{"compound": "monoclinic TiZr2HfN4", "space_group": "#10", "system": "Pb_Zr (site 2 of 2), 1 out of 8", "method": "r2SCAN+rVV10", "remark": "doubtful: it includes the strain energy of another functional's geometry", "substitution energy [eV]": 7.6}
{"compound": "trigonal titanium disulfide", "space_group": "#164", "system": "two-dimensional (2D) nanosheet, 1-layer", "method": "DFT-LDA", "remark": "doubtful", "work function [eV]": 5.9}
{"compound": "W4Ta3Mo", "space_group": "Pm", "method": "r2SCAN meta-GGA", "density of states within about 0.4 eV of the Fermi level [states/eV per atom]": 0.749, "energy of mixing from WMo and WTa in the Ama2 structure [meV/atom]": 3.940}
{"compound": "NbCrSe4", "system": "two-dimensional (2D) nanosheet", "method": "HSEsol", "calculated band gap [eV]": 0.0}